DFT results

The reaction GeH3* → GeH* + H2(g) (elimination from an adsorbed fragment; the group's H leaves with one of its own H atoms) at two bonded surface atoms (Ge-GeH3 and Ge-H) on otherwise H-terminated Si(110) (in-plane supercell area 1.25 nm²) was studied in r²SCAN+rVV10 (remark: not checked against measurements; a higher saddle may lie on the way; the saddle covers only part of the step; the surface rearranged as it relaxed), where its energy barrier equals 1.75 eV and its reverse activation barrier measured from the adsorbed final state equals 0.29 eV. The etch step (*CH2)(*O)2SiF + HF(g) + H2O(g) → (*CH2)(*O)SiF2 + *OH + H2O(g) (HF breaking the Si-O back bond, with H2O as the proton's relay; CH2 in place of one of the site's O neighbours) on α-cristobalite SiO2(101) with 4.9 single silanols per nm² (1.63 nm² cell) was studied in r²SCAN+rVV10 (remark: this method missed its lab check on barriers), where its E_act (adsorbed reactants → TS) equals 1.32 eV, its energy of the transition state with respect to the infinitely separated reactants equals 0.01 eV and its E(TS) − E(adsorbed products) equals 0.44 eV.